1. HfCp(NMe2)3 adsorbed on hydroxylated bixbyite Y2O3(111), with 3.1 bridging OH per nm², coverage 0.52 × 10¹⁴ cm⁻², molecular state: r2SCAN+rVV10 (remark: a bond of the surface opens) shortest bond length between an C atom of the adsorbate and an Y atom of the surface 3.02 Å, shortest bond length between an N atom of the adsorbate and an Y atom of the surface 2.66 Å, shortest bond length between an Hf atom of the adsorbate and an O atom of the surface 2.16 Å, largest change in Hf–N bond distance upon adsorption 0.183 Å, largest change in Hf–C bond distance upon adsorption 0.089 Å, largest change in C–N bond distance upon adsorption 0.019 Å
2. unsaturated bond on a Si atom bonded to three N atoms, close to the interface of Si<sub>3</sub>N<sub>4</sub> on the polar faces of GaN, 5.1 Å into the amorphous Si3N4 from interface 2, the N face, (000-1), of GaN against Si3N4, total charge 0, reaction: Si• + H2 → Si-H + H: RPBE (remark: one path at one site in one model; not checked against measurements) E<sub>TS</sub> − E<sub>IS</sub> 0.53 eV, reverse barrier 0.05 eV, energy of the final state relative to the initial state 0.48 eV
3. a 5-atom Al cluster on α-cristobalite SiO2(101) with 4.9 F per nm², lowest heaped or upright form: r2SCAN+rVV10 shortest Al-Al distance in the cluster 2.46 Å, minimum distance to surface F atoms 3.26 Å, sum of the Hirshfeld spin moments of the cluster atoms 1.0 μ_B, E<sub>adh</sub>, frozen free-cluster reference (positive = bound) 0.40 eV
4. trisilylamine adsorbed on bare W(110), coverage 0.88 × 10¹⁴ cm⁻², molecular state: r2SCAN+rVV10 (remark: partly dissociated, with a bond stretched by over 18%; at best metastable, as a reacted form is lower in r2SCAN+rVV10) surface deformation energy 0.30 eV, adsorbate preparation energy 5.03 eV, interaction energy between the deformed adsorbate and the deformed surface -12.25 eV, nonlocal vdW term of the adsorption energy -0.83 eV
5. a-Si<sub>3</sub>N<sub>4</sub> surface at coverages of 4.3 nm⁻² for NH<sub>2</sub> and 4.3 nm⁻² for NH, O atom (bonded to N and Si of the surface) of adsorbed atomic O, coverage = 0.86/nm2: r2SCAN+rVV10 (remark: one small patch, and a learned potential made the glass; the surface is metastable, as it has a lower form; a bond of the surface opens) O–N(surf) bond length 1.48 Å, O–Si(surf) bond length 1.67 Å, vertical offset Δz from the highest non-H atom of the pre-adsorption surface -0.6 Å
6. a-InGaZnO (In:Ga:Zn = 1:3:2), Ga atom (bonded to 4 O at 1.82 to 1.86 Å) (the lower in coupling of 2 such), melt-quench model no. 2, without defects: LAK on r2SCAN geometries (remark: such values missed their lab check; a learned potential made the glass) C_Q (e²qQ/h) of ⁷¹Ga -13.3 MHz
7. sphalerite-type AlN with Cr occupying 16.7% of the cation sublattice, fully relaxed, single Al<sub>40</sub>Cr<sub>8</sub>N<sub>48</sub> SQS: HSE06 on r2SCAN+rVV10 geometries (remark: not checked against measurements) energy above the wurtzite phase 47.5 meV per formula unit
8. gas-phase reaction CuCl(C2Me2) → CuCl + butyne, C2Me2: 2-butyne, butyne: 2-butyne: ωB97M-V//PBE0-D3(BJ) (remark: this method missed its lab check; unsure, as CCSD(T) disagrees) bond strength as the dissociation enthalpy at T = 298 K 159.8 kJ/mol, Gibbs free energy change of the reaction at 298 K and 1 bar 118 kJ/mol, Gibbs free energy change of the reaction at 500 K and 1 bar 89 kJ/mol, Gibbs free energy change of the reaction at 700 K and 1 bar 61 kJ/mol
9. Sc-substituted wurtzite AlN (41.7% cation-site substitution), (0001) film, +2% biaxial strain, Al<sub>28</sub>Sc<sub>20</sub>N<sub>48</sub> SQS cell, homogeneous polarization switching via the h-BN-like structure: r2SCAN+rVV10 (remark: this method missed its lab check; real films switch at far lower fields) theoretical intrinsic coercivity from the steepest slope of the polarization-reversal path, forward 9.1 MV/cm, intrinsic coercive field from max. dE/dP along the path, backward switching 9.3 MV/cm
10. *MoF<sub>5</sub> → *MoF<sub>4</sub> + *F on Mo(110) predosed with boron to 23.2 atoms nm⁻², in-plane cell area 1.12 nm²: harmonic transition-state theory on optB88-vdW//rev-vdW-DF2 (remark: the same calculation in rev-vdW-DF2 missed its lab check on clean surfaces' barriers; the saddle has no imaginary mode on a rigid slab) log10 of the fraction of gas-phase collisions with the surface that lead to reaction at 300 °C 0.0
11. monoclinic hafnium dioxide, Hf-site Al (AlHf), charge 0, spin 1/2, about C1 symmetry, nucleus: Hf with 7 O at 2.04 to 2.29 Å, 2.29 Å from the atom with the most spin: r2SCAN on HSE06 geometries (remark: a lower, rearranged state exists) Voronoi atomic spin population ρ -0.011 electrons
12. Zn(iPr)2 adsorbed on hydroxylated α-Al2O3(0001), with 15.3 bridging OH per nm², coverage 0.73 × 10¹⁴ cm⁻², molecular state: r2SCAN+rVV10 surface deformation energy 0.11 eV, adsorbate preparation energy 0.49 eV, interaction energy between the deformed adsorbate and the deformed surface -1.53 eV, nonlocal vdW term of the adsorption energy -0.48 eV
13. monoclinic (P21/c) ZrO<sub>2</sub> where Al and Ti occupy 12.5% and 6.25% of the cation sites and compensating vacancies occupy 3.12% of the O sites, fully relaxed, single Zr<sub>26</sub>Al<sub>4</sub>Ti<sub>2</sub>O<sub>62</sub> SQS: DFT (LDA) (remark: not checked against measurements) energy relative to the polar o-phase (Pca2_1) -48.8 meV per formula unit
14. gas-phase dissociation InH3(NCMe) → InH3 + MeCN, NCMe: acetonitrile: ωB97M-V//ωB97X-D3(BJ) (remark: not checked against measurements) bond dissociation energy (BDE) at 0 K 0.53 eV
15. La,Ge-codoped polar orthorhombic (Pca2_1) ZrO<sub>2</sub> with La on 12.5% and Ge on 6.25% of the cation sites and compensating vacancies on 3.12% of the O sites, 0 GPa, Zr<sub>26</sub>La<sub>4</sub>Ge<sub>2</sub>O<sub>62</sub> quasirandom supercell, single configuration, single domain, 1-axis on the long axis, 3-axis on the polarization vector as defined from cubic fluorite: hybrid DFT (HSE06) (remark: not checked against measurements; the polar phase is strongly distorted; a more distorted form of the stress-free polar phase is lower) elastic constant C<sub>11</sub> 224 GPa, elastic constant C<sub>22</sub> 333 GPa, elastic constant C<sub>33</sub> 335 GPa, elastic constant C<sub>23</sub> 120 GPa, elastic constant C<sub>13</sub> 81 GPa, elastic constant C<sub>12</sub> 102 GPa
16. adsorbed CH<sub>3</sub>CHCHC(CH<sub>3</sub>)O on Al/Ir-terminated IrAl(110): optB88-vdW//rev-vdW-DF2 (remark: the same calculation in rev-vdW-DF2 missed its lab check) adsorption energy (negative values indicate binding) -1.87 eV, formation energy relative to CH<sub>4</sub>(g), H<sub>2</sub>O(g) and H<sub>2</sub>(g) 3.44 eV
17. In-substituted wurtzite Al<sub>0.75</sub>Sc<sub>0.25</sub>N (16.7% cation-site substitution), stress-free, single Al<sub>28</sub>Sc<sub>12</sub>In<sub>8</sub>N<sub>48</sub> special quasirandom structure, collective polarization reversal through the hexagonal-BN-like intermediate: DFT (r2SCAN) (remark: not checked against measurements) polarization reversal barrier 185.8 meV per formula unit, ΔE between final and initial polarization states, E<sub>final</sub> − E<sub>initial</sub>, with dopants kept on their original sites 2.9 meV per formula unit, c-axis spontaneous polarization, half the polarization change on switching 116.0 μC/cm²
18. gaseous RhCl2Br⁺, quartet, cation of: bromodichlororhodium: ωB97X-D3(BJ) (remark: a ground state's spin is unsure) centre-to-ligand Rh–Cl distance 2.128 Å, distance between the rhodium and bromine atoms 2.230 Å, Br–Rh–Cl angle 104 °, Cl–Rh–Cl angle 153 °
19. reduced-density amorphous InGaZnO<sub>4</sub> (ρ = 5.24 g cm⁻³), O atom (bonded to 3 Ga; to 2 Ga and 1 Zn without the defect; 1.89 Å from the defect) at an O vacancy (charge +2; the missing O was bonded to 1 In and 2 Ga; nearest metals Ga at 1.9 Å, Ga at 2.0 Å, In at 2.6 Å, In at 3.0 Å and Zn at 3.5 Å): LAK on r2SCAN geometries (remark: such values missed their lab check; a learned potential made the glass) oxygen-17 quadrupolar coupling C_Q 5.28 MHz
20. SiF<sub>2</sub>CH<sub>3</sub>* → CH<sub>3</sub>* + SiF<sub>2</sub>* step on the Si-terminated PtSi(011) surface, indexed with b < a < c: harmonic transition-state theory on optB88-vdW//rev-vdW-DF2 (remark: the same calculation in rev-vdW-DF2 missed its lab check on barriers) log10 k<sub>f</sub>(200 °C) in s⁻¹ -2.0, log10 k<sub>f</sub>(300 °C) in s⁻¹ 0.5, log10 k<sub>f</sub>(400 °C) in s⁻¹ 2.2, common logarithm of the rate constant of the back reaction in s⁻¹ per site, at 300 °C and unit coverages -1.3
21. gas-phase reaction Al(CH2CHCH2)(CH3)2 → Al(CH3) + CH3CH2CHCH2: transition-state theory on CCSD(T)//PBE0-D3(BJ) with Lindemann falloff (remark: the same calculation in ωB97M-V missed its lab check on main-group rates) log10 of the rate constant in s⁻¹ at 300 °C in 100 Pa of N<sub>2</sub> -11.0
22. an extra Rh atom in organosilicate glass (SiCOH) with one methyl group to each Si, charge +1, Fermi level at mid-gap, mean over cells' lowest sites: PBEsol on r2SCAN geometries (remark: not checked against measurements; the glass is a bond-switching model; this method may prefer other sites) solution energy with bulk rhodium as the reference state 4.67 eV, solution energy (atomic Rh reference) -2.00 eV
23. anatase TiO<sub>2</sub> with 1 Ti replaced by C in a supercell of 8 formula units, stress-free, space group P1, the ideal anatase cell's axes a ≤ b, single domain at 0 K and fixed strain: r2SCAN+rVV10 with PBEsol's Born charges and ε∞ (remark: this method missed its lab check; the cell is polar, so this may be a frozen ferroelectric's response) average static permittivity ⟨ε<sub>s</sub>⟩ 32.5, a-axis static dielectric constant 34.6, static dielectric constant along b 41.0, static k value in the c direction 21.8
24. GaAs (F-43m) with C replacing 3.12% of the As atoms (6.9×10²⁰ cm⁻³), periodically repeated neutral dopants, lattice constants fixed at the undoped r2SCAN values, no SOC: LAK on r2SCAN geometries (remark: not checked against measurements) Fermi energy measured down from the top of the valence band in the dopant-free host with as many holes and a uniform neutralizing background 0.221 eV
25. Os [P63/mmc], I2 stacking fault on (0001), under 3% compressive strain along the plane's normal, counting the work against that constant stress: PBEsol on r2SCAN geometries (remark: not checked against measurements) fault energy per unit area 1003 mJ/m²
26. glassy Ga<sub>2</sub>O<sub>3</sub>, Ga atom (bonded to 5 O; 2.88 Å from the defect) at an O vacancy holding one H (charge +1; as H on metal; the missing O was bonded to 3 Ga; nearest metals Ga at 1.8 Å, Ga at 2.0 Å, Ga at 2.9 Å, Ga at 3.0 Å and Ga at 3.4 Å): DFT (r2SCAN) (remark: such values missed their lab check; a learned potential made the glass) C_Q (e²qQ/h) of ⁷¹Ga 13.8 MHz, quadrupolar asymmetry parameter η<sub>Q</sub> 0.78
27. gas-phase dissociation SiEt(NMe2)3⁺ → Si(NMe2)3 + C2H5⁺: ωB97M-V//ωB97X-D3(BJ) (remark: not checked against measurements) reaction energy for dissociation at 0 K 4.59 eV
28. first intermediate in the cleavage of the Si–Ge bond of the SiGe cluster model SiHF<sub>2</sub>-GeH<sub>3</sub> by HF in aqueous solution, 3 further explicit waters, etchant at 1 mol/L, associative path; at this point: adduct: B3LYP-D4/C-PCM Si–Ge distance to the leaving group 2.397 Å
29. the gas-phase dissociative ionization e⁻ + Mo(C6H6)(CO) → Mo(CO)⁺ + C6H6 + 2 e⁻: r2SCAN-D4//ωB97X-D3(BJ) (remark: not checked against measurements) thermochemical reaction threshold ΔE(0 K) 9.11 eV
30. MoSi<sub>2</sub> (moly disilicide) [I4/mmm], disorder due to antisite defects, LRO parameter 0.90, ordered = 1, random = 0: DFT-PBEsol typical Mo–Mo nearest-neighbor distance 3.15 Å, typical shortest Mo–Si distance for each Mo atom 2.57 Å, typical Si–Si nearest-neighbor distance 2.58 Å
31. freestanding (011)-oriented ZrO<sub>2</sub> thin film 8 cation layers thick, cut from the ferroelectric orthorhombic Pca2_1 phase, polar c axis, 1×2 supercell, 3 F⁻ adsorbed on the positive surface and as many O replaced by F on the negative surface per 76 Å² cell: r2SCAN+rVV10 (remark: not checked against measurements; it may have no barrier to the lower form; only metastable) mid-film polar off-centering as a proportion of bulk, measured along the bulk off-centering direction 141 %, magnitude of the cation off-centring relative to the anions, parallel to the surface, at the centre of the film 0.275 Å, polar cation shift u<sub>⊥</sub> w.r.t. anions (film center, toward the + face) 0.303 Å
32. gas-phase reaction Ru(EtCp)(dmpd) + Si(NH2)4 → Ru(NHSi(NH2)3)(EtCp) + Hdmpd, second reactant: a molecular model of an amino group; surface modeled: silicon nitride; Hdmpd: 2,4-dimethyl-1,3-pentadiene, dmpd: 2,4-dimethylpentadienyl: ωB97X-D3(BJ) (remark: the new group bends back onto the metal, which a surface may not allow) Ru-N distance (new bond, first product) 1.97 Å, Mayer bond order of the new Ru-N bond in the first product 0.65, q_Ru (Hirshfeld, product 1) 0.30 e